When a Ga atom (neighbours O at 1.84, 1.86 and 1.96 Å; nearest metal Zn at 2.74 Å; 1.85 Å from the defect) with the most spin in its sphere at an O vacancy holding one H (charge 0; as H on metal; the missing O was bonded to 2 Ga and 1 Zn; nearest metals Zn at 1.6 Å, Ga at 1.9 Å, Ga at 2.7 Å, Zn at 2.8 Å and Zn at 3.6 Å) in amorphous InGaZnO4 of low density (5.24 g/cm³) is calculated with HSE06 on r²SCAN geometries (remark: a learned potential made the glass; this form is never the stable one in HSE06), the net s spin on the atom (in its PAW sphere) is 0.140 electrons, the net p spin on the atom (in its PAW sphere) is 0.129 electrons and the net d spin on the atom (in its PAW sphere) is 0.007 electrons.